First-principles data

formula, symmetry, method, result, expt.
TaMn, Pm3̄m, r2SCAN meta-GGA, formation energy from the elements -0.1 eV atom⁻¹, -
MgAl₄Sb₅, I4̄, r2SCAN meta-GGA, density ρ 4.07 g/cm^3; E_hull (compound itself excluded from the hull) 79 meV atom⁻¹; E_coh per atom 3.10 eV atom⁻¹; total density of states (TDOS) at E_F 0.41 per eV per atom, -
SrRu₂Te₅, P1̄, r2SCAN meta-GGA, density ρ 6.39 g/cm^3; E_hull (compound itself excluded from the hull) 181 meV atom⁻¹; E_coh per atom 3.85 eV atom⁻¹, -
Ba₂CrRuO₆, P3̄m1, r2SCAN meta-GGA, largest local moment 2.17 μB; saturation magnetisation μ_0M_s 0.00 T, -
CsAg, Pm-3m, r2SCAN meta-GGA, shear modulus 5.7 GPa; elastic modulus (E) 14 GPa, -
In₇Si₂, C2/m, r2SCAN meta-GGA, density ρ 6.15 g/cm^3; E_coh per atom 2.88 eV atom⁻¹; total density of states (TDOS) at E_F 0.30 per eV per atom, -
ordered AlAs₀.₈P₀.₂, I4̄m2, r2SCAN+rVV10, average volume per atom 22 Å3/atom, -
titanium monosulfide (TiS), P6̄m2, r2SCAN meta-GGA, density ρ 4.47 g/cm^3; E_hull (compound itself excluded from the hull) -124 meV atom⁻¹; E_coh per atom 5.47 eV atom⁻¹; total density of states (TDOS) at E_F 0.15 per eV per atom, TiS (P63/mmc): density = 4.46 g/cm³
BaLa2MnO6, P21, r2SCAN+U, formation energy from the elements -3.1 eV atom⁻¹, -
Ir₂Si₃, P3̄m1, r2SCAN meta-GGA, average volume per atom 14 Å3/atom, -
calcium metasilicate (CaSiO₃), R3̄, r2SCAN meta-GGA, B_0 178 GPa, "CaSiO3 (cubic perovskite, Pm-3m): bulk modulus = 232 GPa (extrapolated to zero pressure, with K' = 4.8, multiple-anvil P-V-T)"
TaPt₂B, P2₁/m, r2SCAN meta-GGA, density ρ 18.08 g/cm^3; E_hull (compound itself excluded from the hull) 76 meV atom⁻¹; E_coh per atom 7.02 eV atom⁻¹; total density of states (TDOS) at E_F 0.42 per eV per atom, -
ZnHf2O5, Pnma, r2SCAN meta-GGA, average volume per atom 13 Å3/atom, -
GaZr2MoN5, P1, r2SCAN meta-GGA, formation energy from the elements -1.2 eV atom⁻¹, -
SbSiTe₄, P1̄, r2SCAN+rVV10, average volume per atom 34 Å3/atom, -
CaScSbS, P4/nmm, r2SCAN meta-GGA, formation energy from the elements -1.7 eV atom⁻¹, -